SrZrPt2 in P4/mmm, (110) surface, 12.0 Å film
functional: r2SCAN
electron work function: 2.93 eV

Cd5HgSe6 in P31m, #157, Au(Cd) center (site 2 of 2), 1 in 15
functional: r2SCAN
remark: doubtful: it includes the strain energy of another functional's geometry
substitution energy E_sub: 2.45 eV

TiPd3Zn2 in P4/mmm, #123, (1 1 0) slab, 8.1 Å film
functional: HSE06
DOS near E_F (about ±0.2 eV): 0.363 states/eV per atom
degree of spin polarisation around E_F: 9.92 %
maximum local spin moment: 1.218 μB

WMo2CrN4 in P-6m2, #187, (11-20) slab, 7.0 Å film
functional: HSE03+SOC
electron work function: 4.42 eV

Ge3Se2Te in P21/m, #11, (0 1 0) slab, 10.1 Å film
functional: HISS
computed E_gap: 0.84 eV

Nb3WMo6 in P21/m, #11, (0 1 0) slab, 8.9 Å film
functional: PBEsol
DOS near E_F (about ±0.2 eV): 0.803 states/eV per atom

scheelite-type DyVO4, (0 0 1) slab, 5.6 Å film
functional: PBEsol
E_vac − E_VBM: 5.74 eV

Cu3Mo2O9 in P-1, #2, Br(O) center (site 3 of 9), 1 in 18
functional: vdW-DF-cx
remark: doubtful: it includes the strain energy of another functional's geometry
substitution energy E_sub: 1.70 eV

MgAg2AsS4 in I-4, #82, V(Mg)^{0} center, 32-atom cell
functional: r2SCAN
average outward breathing displacement of the defect's nearest neighbours: -0.134 Å
largest displacement magnitude among host-lattice atoms: 0.280 Å

Hf2Pt12AlGa in I4/mmm, #139
functional: HSE06
computed E_gap: 0.00 eV

TiAu2Al in Fm-3m, #225, Pt(Au) center, 1 in 16
functional: OFR2
remark: doubtful: it includes the strain energy of another functional's geometry
substitution energy E_sub: -1.08 eV

CrMn2Ni in P4/mmm, #123, (1 1 0) slab, 8.2 Å film
functional: r2SCAN
remark: doubtful
DOS near E_F (about ±0.2 eV): 0.383 states/eV per atom
degree of spin polarisation around E_F: 2.07 %
maximum local spin moment: 3.595 μB